Calculated properties

| Formula | Space group | Theory | Result |
|---|---|---|---|
| NiAs-type CoS | P63/mmc | DFT (r2SCAN) | avg. Bader vol. (Co) 9.5 Å^3; avg. Bader vol. (S) 16.7 Å^3 |
| Eu2MgReO6 | P21/c | DFT (r2SCAN) | avg. Bader vol. (Eu) 15.8 Å^3; avg. Bader vol. (Mg) 4.4 Å^3; avg. Bader vol. (Re) 9.8 Å^3; avg. Bader vol. (O) 12.5 Å^3 |